Simulation summary

crystal & space group & system & functional & remark & result \\
\hline
a-InZnO (In:Zn = 2:1) & - & O atom (neighbours Zn at 2.04 Å (which has 4 O), In at 2.17 Å (5 O), In at 2.18 Å (5 O), In at 2.50 Å (5 O); 2.21 Å from the defect) at an O vacancy (charge +2; the missing O was bonded to 3 In and 1 Zn; nearest metals Zn at 2.1 Å, In at 2.4 Å, In at 2.5 Å, In at 3.0 Å and Zn at 3.7 Å), 1 eV broadening, energy scale calibrated to ZnO's measured peak & LAK with a full core hole on r2SCAN geometries & such values missed their lab check; a learned potential made the glass; includes a lasting rearrangement of the glass & O K-edge absorption onset at a cross section of 0.25 Mb 530.91 eV; center of mass of the O K-edge XAS spectrum between 528 and 548 eV 537.93 eV; O K-edge NEXAFS peak position (1st of 3) 532.1 eV; energy of the 2nd of 3 maxima in the oxygen K-edge X-ray absorption spectrum 534.9 eV; photon energy at the 3rd of 3 O K-edge absorption maxima 538.5 eV \\
outward diffusion of S at the Si/Ti-terminated TiSi(210) surface & - & axes b < c < a, 1.0 S atoms/nm², from its most stable site 2.15 to 4.3 Å deep to that up to 2.15 Å deep & r2SCAN+rVV10 on rescaled rev-vdW-DF2 geometries & not checked against measurements; metastable, as a structure with a displaced host atom lies over 1 eV lower; the saddle leads to a state with a displaced host atom; not the effective barrier, as the route passes a lower minimum that would trap the atom & E_TS − E_IS without zero-point energy 0.71 eV \\
glassy La2Si2O7 & - & one H2 molecule, at one cell's bottleneck, in a ring of 2 La, 3 Si and 5 O atoms, centred 0.85 Å from the nearest atom of the undisturbed glass, closest contact H to O 2.03 Å & transition-state theory on r2SCAN+rVV10 & not checked against measurements; a learned potential made the glass; bonds of the glass change; uncertain by an order of magnitude or more; a real film may be far more permeable & log10(P in mol/m/s/Pa) for the given cell, dilute-gas regime, 25 °C -33.0; log10(P in mol/m/s/Pa) for the given cell, dilute-gas regime, 200 °C -25.9; log10(P in mol/m/s/Pa) for the given cell, dilute-gas regime, 400 °C -22.2; log10(P in mol/m/s/Pa) for the given cell, dilute-gas regime, 900 °C -18.5 \\
cuprite Cu2O & - & vacant O site neighboring an interstitial H atom (Va_O–H_i), charge +1, atom: O with 4 Cu at 1.84 to 1.85 Å, 3.6 Å from the defect & DFT-r2SCAN & the H fills the vacancy & net Bader charge on O in the ground state -1.09 e; change in O Bader charge relative to the perfect crystal 0.01 e \\
β-Si3N4 & - & C substituting for Si (C_Si), net spin 0 μB at charge -2 and 1 μB at charge -3 & HISS & one charge is never the lowest (negative U); one vibration describes it poorly; the carrier changes its orbital on the way; from an extrapolated curve; such barriers missed their lab check, and real ones can be far lower & Marcus barrier for electron capture in charge state -2 0.36 eV \\
α-Al2O3 & R-3c & interstitial Ag, net spin 1 μB at charge +2 and 0 μB at charge +1 & DFT-r2SCAN & the same atoms are lower as another defect; from an extrapolated curve; such barriers missed their lab check, and real ones can be far lower & classical h⁺ capture barrier (CCD curve crossing, q_initial = +1) 0.01 eV \\
a single Pt adatom on Ti(0001) under 3% of biaxial compression & - & - & transition-state theory on r2SCAN+rVV10 with PBEsol's prefactor & not checked against measurements; probably depends on the cell's size; the clean slab's structure differs between functionals & hop frequency per pathway in the easiest direction at 25 °C 2.6e+08 s⁻¹; hop frequency per pathway in the easiest direction at 100 °C 1.6e+09 s⁻¹; hop frequency per pathway in the easiest direction at 250 °C 1.2e+10 s⁻¹; hop frequency per pathway in the easiest direction at 400 °C 3.8e+10 s⁻¹ \\
the reaction Al(N(CH3)2)2(EtCp)* → Al(N(CH3)2)(EtCp)* + N(CH3)2* on Al/Ru-terminated RuAl(110) & - & - & r2SCAN+rVV10//rev-vdW-DF2 & this method puts whole depositions too far uphill; an adsorbate's ring lies on the surface, and has nearly left its metal; the slab's lower magnetic state isn't used & energy of reaction with all species adsorbed separately 0.65 eV \\